am-InGaZnO₄, Ga atom (bonded to 4 O; 3.80 Å from the defect) at an O vacancy (charge 0; the missing O was bonded to 2 In and 1 Zn; nearest metals Zn at 1.7 Å, In at 1.8 Å, In at 2.2 Å, Zn at 2.7 Å and Zn at 3.1 Å) / DFT (r2SCAN) (remark: not checked against measurements; a learned potential made the glass; with the core hole its sign may differ) / initial-state Ga 1s core-level binding energy shift relative to the Ga average in the defect-free film 0.14 eV / Ga 1s binding energy shift without final-state effects, relative to the same atom in the absence of the defect -0.01 eV